Computed values

DFT-HSE06 gives rock salt MgS in #225 a calculated Eg of 3.79 eV.

rVV10 predicts that 2H-VTe2 in P63/mmc has a calculated Eg of 0.00 eV.

DFT-HSE06 gives NaGeSb in #156 a calculated Eg of 0.33 eV.

DFT-r2SCAN gives Cu6SnWSe4S4 in #44 (biaxially strained by +2.4% in the (010) plane) a calculated Eg of 0.42 eV.

DFT (LDA) gives rhombohedral Ca3SiO5 in R3m (-3.6% biaxial strain in the (10-10) plane) a calculated Eg of 3.22 eV.

DFT-r2SCAN gives In3As2Sb in #36 a calculated Eg of 0.00 eV.

DFT-PBEsol predicts that CaMoN2 in P63/mmc (remark: doubtful: the gap is so narrow that the bands may be crossed or inverted) has a calculated Eg of 0.03 eV.

HISS gives YZn6Sb in #123 (at the lattice parameters of YPd6Sb) a calculated Eg of 0.00 eV.

TASK predicts that Hf2TiS5Se in #8 (+4.5% strain along [100], no Poisson relaxation) has a calculated Eg of 1.01 eV.

DFT (LDA) predicts that InNH2 in R3m has a calculated Eg of 1.79 eV.

HSEsol gives ZrPtPdZn in #44 a calculated Eg of 0.00 eV.

PBE0 predicts that Rb2Cd2F4BrCl in #107 (under 0.5 GPa) has a calculated Eg of 5.41 eV.

TM gives γ-TiCu in #129 a calculated Eg of 0.00 eV.

DFT (LDA) gives Ba2MnO3 in Immm (on the lattice of Sr2MnO3) a calculated Eg of 0.00 eV.

GW (G0W0 from r²SCAN) predicts that orthorhombic InVO4 has a calculated Eg of 5.38 eV.

DD-r²SCANH predicts that Li2InGaSe4 in I-4 (+3% uniaxial strain along [001], other dimensions held) has a calculated Eg of 3.35 eV.